{"compound": "cubic Sr2Si", "space_group": "Fm-3m", "system": "(110) surface, ending in half a plane of Sr2Si over Sr2Si", "method": "r2SCAN meta-GGA", "height of occupied surface states above the valence-band maximum (VBM) [eV]": 0.24, "isotropic surface stress f (tensile positive) [N/m]": 0.6}
{"compound": "nitratine (NaNO3)", "space_group": "#167", "system": "(10-11) surface plane, outermost layer half a layer of NaO2, subsurface NO", "method": "r2SCAN meta-GGA", "height of occupied surface states above the valence-band maximum (VBM) [eV]": 0.23, "isotropic surface stress f (tensile positive) [N/m]": 0.0}
{"compound": "beta-Mo2HfO8(001) surface", "system": "outermost layer O, subsurface O and O", "method": "r2SCAN meta-GGA", "height of occupied surface states above the valence-band maximum (VBM) [eV]": 0.17, "isotropic surface stress f (tensile positive) [N/m]": 2.3}
{"compound": "VS(11-20) surface", "space_group": "#194", "system": "outermost layer S, subsurface V", "method": "r2SCAN meta-GGA", "height of occupied surface states above the valence-band maximum (VBM) [eV]": 0.10, "E_CBM − E_SS (lowest unoccupied surface state) [eV]": 0.46, "isotropic surface stress f (tensile positive) [N/m]": 0.6}
{"compound": "C30H28CuN8O6S2", "space_group": "P-1", "system": "(010) surface, ending in S over C, N, H (out of H2N), Cu, C, HN (out of H2N) and C and, on the other side, ending in H (out of H2N) over C, HN (out of H2N), C, C, H, C, C, HO2, C, H, N, C, N, C2H3O, C, C2H2, C, H, H, 2 H and 2 C", "method": "r2SCAN+rVV10", "height of occupied surface states above the valence-band maximum (VBM) [eV]": 0.25, "E_CBM − E_SS (lowest unoccupied surface state) [eV]": 0.70, "mean direction-averaged surface stress (tensile positive) [N/m]": 0.1}
{"compound": "Ba6Te2Se3S", "space_group": "C2/m", "system": "(512) surface, ending in Ba2TeSe (out of Ba6Te2Se3S) over Ba4TeSe2S (out of Ba6Te2Se3S) and Ba6Te2Se3S", "method": "r2SCAN+rVV10", "height of occupied surface states above the valence-band maximum (VBM) [eV]": 0.12, "isotropic surface stress f (tensile positive) [N/m]": 0.3}
{"compound": "Nb2TiO7(010) surface", "space_group": "#8", "system": "outermost layer Nb2TiO7, subsurface Nb2TiO7", "method": "r2SCAN meta-GGA", "height of occupied surface states above the valence-band maximum (VBM) [eV]": 1.41, "isotropic surface stress f (tensile positive) [N/m]": 2.4}
{"compound": "HfMgY2O6(10-1) surface", "space_group": "#14", "system": "outermost layer 2 O, subsurface O", "method": "r2SCAN meta-GGA", "height of occupied surface states above the valence-band maximum (VBM) [eV]": 0.41, "E_CBM − E_SS (lowest unoccupied surface state) [eV]": 0.94, "isotropic surface stress f (tensile positive) [N/m]": 2.1}